{"formula": "monoclinic HfO₂", "sg": "P2₁/c", "case": "Sn–N defect pair (Sn_Hf–N_O), charge +2, spin 1/2, on the O site with 3 Hf at a mean 2.08 Å, about C1 symmetry, nucleus: N with 1 O at 1.39 Å and 2 Hf at 2.14 to 2.24 Å, part of the defect and with the most spin", "xc": "PBEsol on HSE06 geometries", "¹⁴N isotropic hyperfine coupling constant [MHz]": 21.9, "dipolar hyperfine coupling T of ¹⁴N (A∥ = A_iso + 2T) [MHz]": 35.9, "¹⁴N nuclear quadrupole coupling constant [MHz]": -6.64, "net spin within the atom's Voronoi cell [electrons]": 0.705}
{"formula": "non-crystalline In–Ga–Zn oxide with [In]:[Ga]:[Zn] = 2:1:1", "case": "O atom (bonded to 2 In and 2 Ga; 2.57 Å from the defect) at an O vacancy with one H 2.1 Å away (charge -1; as H on metal; the missing O was bonded to 2 Ga and 1 Zn; the metals nearest to the vacant site are Ga at 1.6 Å, Zn at 1.9 Å, Ga at 1.9 Å, Ga at 2.7 Å and Zn at 3.4 Å)", "xc": "DFT (r2SCAN)", "remark": "such values missed their lab check; a learned potential made the glass; it may ionize in a larger cell; metals trap two of the electrons, and in HSE06 such forms are almost never as stable as charge +1", "C_Q(¹⁷O) [MHz]": -2.31, "electric field gradient asymmetry parameter": 0.46}
{"formula": "substitutional N on an O site with added H near the amorphous HfO₂/amorphous InGa₃Zn₂O₈ interface", "case": "depth in a-InGa₃Zn₂O₈ = 0.6 Å, relative to interface 1", "xc": "DFT (r2SCAN)", "remark": "one site in one model; includes a wider rearrangement of the stack; the passivant doesn't stay bonded at the defect; not checked against measurements", "energy released on binding a free H atom, with the defect in charge state +4 both before and after [eV]": 3.91, "energy released on binding a free H atom, with the defect in charge state +3 both before and after [eV]": 3.32, "energy released on binding a free H atom, with the defect in charge state +2 both before and after [eV]": 3.01, "energy released on binding a free H atom, with the defect in charge state +1 both before and after [eV]": 3.01}
{"formula": "substitutional Ga on the Ta site 3.3 Å below the N-terminated ε-TaN(101̄1) surface", "xc": "r²SCAN+rVV10 on rescaled rev-vdW-DF2 geometries", "remark": "the same calculation in rev-vdW-DF2 missed its lab check on pure metals", "energy change on replacing one tantalum atom with gallium drawn from gaseous GaH₃ less 3/2 H₂, the removed atom going to solid tantalum [eV]": 1.98}